Formula  Space group  Case  Theory  Directionally averaged κ$_{L}$ at 300 K from the r2SCAN phonon BTE with one element's mass altered [W/(m·K)]  Phonon thermal conductivity κ$_{ph}$ in the highest-κ direction at 300 K, from the Boltzmann equation with r2SCAN and a modified mass for one element [W/(m·K)]  Lowest directional κ$_{L}$ at 300 K (r2SCAN, phonon BTE, mass of one element altered) [W/(m·K)]  Ratio of maximum to minimum directional lattice thermal conductivity at 300 K from the Boltzmann transport equation with r2SCAN and an altered atomic mass for one element  Isotopically pure average lattice thermal conductivity at 300 K (r2SCAN, BTE, one element's mass changed) [W/(m·K)]  Mean relative phonon linewidth at 300 K (BTE, r2SCAN, one element's mass changed) [%]
wurtzite-stannite copper zinc germanium sulfide  -  temperature: 300, mass of: Ge, mass: 28.0  Boltzmann equation in r2SCAN, with Ge's mass set to 28  8.11  8.87  7.21  1.23  8.19  2.59
monoclinic AgAuO$_{2}$  P2$_{1}$/c, monoclinic  temperature: 300, mass of: O, mass: 64.0  Boltzmann equation in r2SCAN, with O's mass set to 64  4.73  5.61  3.91  1.44  4.74  1.50
tetragonal BeCdGe$_{2}$P$_{4}$  I$\bar{4}$, tetragonal  temperature: 300, mass of: Cd, mass: 72.6  Boltzmann equation in r2SCAN+rVV10, with Cd's mass set to 72.6  27.64  28.70  25.53  1.12  29.64  0.45
cubic ordered Mg$_{0.25}$Cd$_{0.75}$S  P$\bar{4}$3m, cubic  temperature: 300, mass of: Cd, mass: 200.6  Boltzmann equation in r2SCAN, with Cd's mass set to 200.6  6.96  6.96  6.96  1.00  7.31  1.11